Calculated properties

According to r²SCAN, a Ga atom (bonded to 4 O at 1.82 to 1.87 Å) in a-InGaZnO$_4$ cooled at a rate of 3 × 10¹² K/s (defect-free, quenched sample 7) (remark: such values missed their lab check; a learned potential made the glass) has a ⁷¹Ga quadrupolar coupling constant C_Q of 13.3 MHz and an EFG asymmetry parameter η of 0.64.